Relaxed structures from a DFT study of WCl5 adsorbed on fluorinated monoclinic ZrO2(-111), with 18.0 F per nm²

They can include metastable forms and reference structures, such as a clean host or a free molecule. Learned potentials proposed many of the starting structures, and made any amorphous part.

A slab (Cl5F48O48WZr36, net moment 1 μB), relaxed in r2SCAN+rVV10 with the first 48 atoms held:
138
Lattice="11.9703 0 0 -4.9808 11.1149 0 0 0 32" pbc="T T F"
F 9.416 1.998 5.005
F 3.769 5.708 5.004
F -1.879 9.416 5
F 6.556 1.361 5.582
F 0.907 5.067 5.582
F 7.224 8.771 5.582
F 2.499 2.95 5.812
F 8.819 6.657 5.812
F 3.168 10.36 5.813
F -0.054 2.424 5.918
F 6.268 6.127 5.92
F 0.618 9.832 5.919
F 1.662 0.015 6.116
F 7.983 3.722 6.116
F 2.332 7.427 6.116
F 10.669 0.321 6.457
F 5.018 4.027 6.457
F -0.633 7.733 6.457
Zr 9.733 2.516 6.792
Zr 4.082 6.221 6.792
Zr -1.568 9.925 6.79
O 4.276 0.652 6.855
O -1.375 4.358 6.854
O 4.945 8.062 6.856
Zr 6.382 0.217 7.083
Zr 0.731 3.923 7.081
Zr 7.05 7.628 7.082
Zr 3.832 2.529 7.253
Zr -1.818 6.235 7.253
Zr 4.502 9.94 7.253
F 8.421 0.907 7.529
F 2.77 4.612 7.528
F -2.88 8.319 7.529
Zr 0.495 0.382 7.725
Zr 6.815 4.087 7.724
Zr 1.165 7.793 7.724
F 1.828 2.098 7.913
F 8.149 5.802 7.914
F 2.499 9.507 7.915
O 5.924 2.207 7.965
O 0.273 5.912 7.965
O 6.593 9.617 7.966
O -0.662 2.122 8.224
O 5.658 5.827 8.225
O 0.008 9.533 8.225
O 8.57 3.279 8.473
O 2.92 6.984 8.473
O -2.73 10.69 8.473
O 3.85 2.972 9.202
O -1.79 6.674 9.205
O 4.54 10.4 9.207
O 6.66 0.245 9.534
O 1.007 3.952 9.545
O 7.357 7.672 9.537
O 0.238 0.287 9.804
O 6.539 3.998 9.834
O 0.892 7.705 9.847
Zr 6.244 9.428 10.135
Zr 5.539 2.041 10.156
O -1.435 4.153 10.219
Zr -0.116 5.721 10.176
O 4.919 7.864 10.199
O 4.233 0.478 10.335
Zr 6.032 6.085 10.302
Zr -0.294 2.361 10.387
Zr 0.391 9.79 10.35
Zr 8.606 3.553 10.522
Zr 2.961 7.252 10.505
Zr -2.707 10.98 10.54
O 9.727 1.719 10.64
O 4.082 5.449 10.574
O -1.57 9.178 10.563
Zr 8.429 0.142 10.748
Zr 2.783 3.878 10.763
Zr -2.821 7.582 10.758
O 1.79 1.935 11.047
O 8.063 5.61 11.025
O 2.471 9.3 11.03
O 7.316 1.972 11.387
O 1.681 5.681 11.396
O -3.969 9.408 11.426
O 4.498 2.954 11.703
O -1.177 6.58 11.734
O 5.107 10.122 11.728
F -0.169 0.677 12.262
O -0.171 3.079 12.383
O 6.073 6.492 12.386
O 0.614 10.268 12.38
O 8.929 3.809 12.635
O 3.367 7.462 12.598
O 2.49 0.085 12.738
O -3.272 7.404 12.839
O 8.178 0.019 12.916
O 2.424 3.727 12.943
Zr 1.392 1.885 13.139
Zr 7.815 5.567 13.114
F 0.862 7.564 13.077
Zr 2.251 9.254 13.141
F 6.461 3.861 13.193
O -1.348 9.075 13.423
F 5.575 1.479 13.486
Zr 7.749 2.022 13.624
Zr 2.062 5.772 13.649
Zr -3.371 9.412 13.649
Zr 5.341 10.885 13.584
Zr 4.419 3.39 13.73
F -0.043 5.252 13.683
O 9.832 1.658 13.844
Zr -1.205 7.16 13.81
F 6.483 8.832 13.803
O 4.124 5.36 13.952
Zr 4.95 7.173 14.014
Zr -1.404 3.549 14.121
Zr -0.594 10.891 14.129
F 4.128 9.239 14.232
F -4.596 11.028 14.348
F 3.194 1.809 14.403
F -2.424 5.54 14.393
F 1.074 9.649 14.745
F 0.349 2.435 14.773
F 6.716 6.144 14.757
F 2.729 7.33 14.871
F 8.402 3.446 14.959
F -2.832 7.99 15.093
F 7.403 1.032 15.206
F -2.37 10.467 15.174
F 1.889 4.804 15.287
F 5.321 3.245 15.411
F -0.134 7.149 15.401
F 4.828 0.359 15.865
F -1.166 3.972 15.948
F 5.117 7.669 15.993
Cl 5.163 11.016 16.228
Cl 7.362 8.951 17.254
Cl 2.931 9.039 17.379
W 5.146 8.972 17.721
Cl 5.163 7.09 18.954
Cl 5.238 10.342 19.485

A slab (Cl5F48O48WZr36, net moment 1 μB), relaxed in r2SCAN+rVV10 with the first 48 atoms held:
138
Lattice="11.9703 0 0 -4.9808 11.1149 0 0 0 32" pbc="T T F"
F 9.416 1.998 5.005
F 3.769 5.708 5.004
F -1.879 9.416 5
F 6.556 1.361 5.582
F 0.907 5.067 5.582
F 7.224 8.771 5.582
F 2.499 2.95 5.812
F 8.819 6.657 5.812
F 3.168 10.36 5.813
F -0.054 2.424 5.918
F 6.268 6.127 5.92
F 0.618 9.832 5.919
F 1.662 0.015 6.116
F 7.983 3.722 6.116
F 2.332 7.427 6.116
F 10.669 0.321 6.457
F 5.018 4.027 6.457
F -0.633 7.733 6.457
Zr 9.733 2.516 6.792
Zr 4.082 6.221 6.792
Zr -1.568 9.925 6.79
O 4.276 0.652 6.855
O -1.375 4.358 6.854
O 4.945 8.062 6.856
Zr 6.382 0.217 7.083
Zr 0.731 3.923 7.081
Zr 7.05 7.628 7.082
Zr 3.832 2.529 7.253
Zr -1.818 6.235 7.253
Zr 4.502 9.94 7.253
F 8.421 0.907 7.529
F 2.77 4.612 7.528
F -2.88 8.319 7.529
Zr 0.495 0.382 7.725
Zr 6.815 4.087 7.724
Zr 1.165 7.793 7.724
F 1.828 2.098 7.913
F 8.149 5.802 7.914
F 2.499 9.507 7.915
O 5.924 2.207 7.965
O 0.273 5.912 7.965
O 6.593 9.617 7.966
O -0.662 2.122 8.224
O 5.658 5.827 8.225
O 0.008 9.533 8.225
O 8.57 3.279 8.473
O 2.92 6.984 8.473
O -2.73 10.69 8.473
O 3.858 2.974 9.208
O -1.783 6.701 9.191
O 4.516 10.381 9.212
O 1.027 3.939 9.508
O 7.315 7.661 9.52
O 6.659 0.242 9.559
O 0.228 0.299 9.837
O 6.54 3.996 9.844
O 0.909 7.702 9.79
Zr -0.068 5.71 10.108
O 4.224 0.451 10.242
Zr 5.544 2.015 10.164
O -1.398 4.154 10.205
Zr 6.192 9.454 10.163
Zr -0.292 2.373 10.295
Zr 6.041 6.087 10.349
O 4.898 7.885 10.364
Zr 0.384 9.758 10.385
Zr 8.605 3.542 10.511
Zr -2.688 10.959 10.518
O 9.729 1.744 10.565
O 4.094 5.462 10.573
Zr 2.932 7.249 10.558
O -1.578 9.131 10.628
Zr -2.883 7.559 10.718
Zr 8.431 0.18 10.798
Zr 2.807 3.895 10.764
O 1.758 1.916 11.046
O 8.114 5.605 11.018
O 2.48 9.327 11.067
O 1.674 5.671 11.343
O 7.339 1.977 11.402
O -3.992 9.387 11.385
O 4.452 2.886 11.726
O -1.243 6.432 11.674
O 5.179 10.386 11.726
F 0.521 8.027 12.207
O -0.256 2.732 12.39
O 6.289 6.606 12.384
O 0.478 10.398 12.387
O 2.599 0.068 12.64
O 9.07 3.806 12.587
O 3.136 7.425 12.787
O 2.383 3.722 12.904
F 6.549 3.908 12.908
O -3.102 7.438 12.897
O 8.058 0.023 12.974
Zr 1.519 1.855 13.113
Zr 7.932 5.57 13.136
Zr 2.061 9.252 13.144
F 0.15 0.17 13.295
O 4.327 5.358 13.447
F 5.621 1.443 13.511
Zr -0.952 7.163 13.502
F 6.27 8.928 13.521
F 0.13 5.153 13.577
Zr -3.53 9.43 13.617
Zr 4.54 3.429 13.728
Zr 7.647 2.089 13.768
Zr 5.065 10.824 13.758
Zr 2.301 5.637 13.872
O -1.444 9.034 13.874
O 9.747 1.689 13.983
Zr -1.364 3.478 13.967
Zr 5.075 7.192 14.09
Zr -0.715 10.926 14.129
F 3.303 1.812 14.327
F -2.154 5.565 14.268
F 1.067 7.378 14.316
F 3.876 9.189 14.386
F 0.459 2.541 14.745
F 6.723 5.899 14.729
F 1.055 9.865 14.789
F 8.415 3.691 14.858
F -2.842 10.84 14.979
F 5.958 3.147 15.111
F 3.168 4.146 15.185
F 8.137 8.424 15.206
F 7.586 1.024 15.342
F 3.339 6.732 15.263
F 5.883 10.688 15.481
F 1.141 5.354 15.779
F 5.548 7.772 15.823
F 4.55 0.327 15.932
Cl -1.029 7.25 16.301
Cl -1.26 3.847 16.59
W 0.259 5.579 17.523
Cl 1.736 7.172 18.106
Cl 1.58 3.921 18.293
Cl -1.137 5.781 19.231

A slab (Cl5F48O48WZr36, net moment 1 μB), relaxed in r2SCAN+rVV10 with the first 48 atoms held:
138
Lattice="11.9703 0 0 -4.9808 11.1149 0 0 0 32" pbc="T T F"
F 9.416 1.998 5.005
F 3.769 5.708 5.004
F -1.879 9.416 5
F 6.556 1.361 5.582
F 0.907 5.067 5.582
F 7.224 8.771 5.582
F 2.499 2.95 5.812
F 8.819 6.657 5.812
F 3.168 10.36 5.813
F -0.054 2.424 5.918
F 6.268 6.127 5.92
F 0.618 9.832 5.919
F 1.662 0.015 6.116
F 7.983 3.722 6.116
F 2.332 7.427 6.116
F 10.669 0.321 6.457
F 5.018 4.027 6.457
F -0.633 7.733 6.457
Zr 9.733 2.516 6.792
Zr 4.082 6.221 6.792
Zr -1.568 9.925 6.79
O 4.276 0.652 6.855
O -1.375 4.358 6.854
O 4.945 8.062 6.856
Zr 6.382 0.217 7.083
Zr 0.731 3.923 7.081
Zr 7.05 7.628 7.082
Zr 3.832 2.529 7.253
Zr -1.818 6.235 7.253
Zr 4.502 9.94 7.253
F 8.421 0.907 7.529
F 2.77 4.612 7.528
F -2.88 8.319 7.529
Zr 0.495 0.382 7.725
Zr 6.815 4.087 7.724
Zr 1.165 7.793 7.724
F 1.828 2.098 7.913
F 8.149 5.802 7.914
F 2.499 9.507 7.915
O 5.924 2.207 7.965
O 0.273 5.912 7.965
O 6.593 9.617 7.966
O -0.662 2.122 8.224
O 5.658 5.827 8.225
O 0.008 9.533 8.225
O 8.57 3.279 8.473
O 2.92 6.984 8.473
O -2.73 10.69 8.473
O 3.853 2.958 9.194
O -1.798 6.681 9.193
O 4.522 10.373 9.219
O 6.668 0.243 9.541
O 1.006 3.945 9.498
O 7.321 7.665 9.525
O 0.223 0.288 9.844
O 6.544 3.985 9.838
O 0.895 7.705 9.838
Zr 5.559 2.017 10.129
Zr -0.093 5.725 10.117
Zr 6.213 9.442 10.165
O 4.25 0.464 10.312
Zr -0.289 2.365 10.318
O -1.403 4.167 10.258
Zr 6.037 6.071 10.334
O 4.922 7.873 10.332
Zr 0.395 9.776 10.348
Zr 8.61 3.546 10.524
Zr 2.953 7.245 10.543
Zr -2.691 10.948 10.545
O 9.723 1.739 10.566
O 4.069 5.443 10.552
O -1.575 9.148 10.572
Zr 2.771 3.89 10.733
Zr -2.878 7.583 10.745
Zr 8.443 0.165 10.801
O 1.769 1.915 11.031
O 8.088 5.614 11.018
O 2.462 9.307 11.051
O 7.333 1.954 11.401
O 1.66 5.662 11.354
O -3.97 9.372 11.387
O 4.472 2.951 11.664
O -1.173 6.616 11.674
O 5.139 10.339 11.761
O -0.262 2.685 12.385
O 6.064 6.302 12.407
O 0.443 10.056 12.405
O 9.056 3.853 12.604
O 2.649 0.096 12.666
O 3.306 7.433 12.655
F 0.158 0.163 12.946
O 2.398 3.715 12.887
F 6.506 3.796 12.949
O -3.24 7.37 12.888
F 0.832 7.511 12.96
O 3.061 11.082 12.962
Zr 1.516 1.839 13.123
Zr 7.83 5.52 13.148
Zr 2.183 9.21 13.157
F 5.492 1.315 13.322
F -0.085 4.992 13.387
F 6.269 8.656 13.361
Zr 4.472 3.386 13.616
Zr -1.161 7.064 13.621
Zr 7.553 1.958 13.736
Zr 1.963 5.711 13.776
Zr -3.655 9.382 13.769
Zr 5.209 10.795 13.764
O 9.678 1.593 13.883
O -1.548 8.955 13.924
Zr -1.434 3.395 14.007
O 4.046 5.264 14.033
Zr 4.923 7.095 14.094
Zr -0.727 10.808 14.122
F 4.024 9.196 14.347
F 3.265 1.902 14.429
F -2.317 5.54 14.449
F 0.305 2.195 14.717
F 6.678 5.896 14.761
F 1.01 9.581 14.766
F 8.323 3.499 14.863
F 2.712 7.203 14.968
F 6.771 10.274 14.997
F -2.779 10.813 15.002
F 5.761 3.011 15.072
F 0.161 6.669 15.079
F 7.207 0.896 15.246
F 8.259 8.168 15.25
F 1.773 4.551 15.276
F 4.603 0.239 15.893
F 5.235 7.588 15.891
Cl -1.227 3.728 16.484
Cl 4.589 11.092 16.476
F 0.043 1.253 17.382
W 10.369 1.642 18.1
Cl 8.273 2.446 18.148
Cl 10.193 0.004 19.617
Cl -0.74 3.067 19.64
